formula & case & functional & remark & result \\
\hline
clean Si(111)-2×2 with adatoms & band of the rock of BH2 bonded to Si (one mode per cell) at the reacting site after the step BH3(g) → BH2* + H* (at an adatom and the nearest rest atom (bare Si and bare Si)), 1.5 nm² cell & rev-vdW-DF2 & not checked against measurements; the product may have lower forms & surface-normal component of the infrared intensity per cell 0.0 km/mol \\
SiO$_2$ (amorphous, surface OH: 4.1 nm⁻²) & band of the bend of OH bonded to Si (the highest in wavenumber of 3 such; one mode per cell) at the reacting site before the step O-H* + SiMe3Cl → O-SiMe3* + HCl, simulation cell of 1.5 nm² & GGA-PBEsol & not checked against measurements; one small patch, and a learned potential made the glass; rough, from few k-points & in-plane infrared intensity I$_x$ + I$_y$ per cell 180 km/mol \\
hydroxylated monoclinic HfO$_2$(-111) with terminal and bridging OH densities of 2.3 and 2.3 nm⁻² respectively & band of the Hf-Cl stretch of Cl bonded to Hf (one mode per cell) at the reacting site before the step (O)2HfCl2* + H2O → (O)2HfCl(OH)* + HCl (earlier: HfCl4 binds at O-H and loses Cl as HCl, then the grafted group loses Cl as HCl to another O-H), simulation cell of 1.3 nm² & GGA-PBEsol & not checked against measurements; rough, from few k-points & in-plane infrared intensity I$_x$ + I$_y$ per cell 31 km/mol \\
pristine (0001) face of beta-Si$_3$N$_4$ & band of the symmetric C-H stretch of CH2 bonded to C and N (one mode per cell) at the reacting site after the step Hf(NEtMe)4 → Hf(NEtMe)3* + NEtMe*, simulation cell of 1.5 nm² & rev-vdW-DF2 & not checked against measurements; the product may have lower forms & surface-normal component of the infrared intensity per cell 0.0 km/mol \\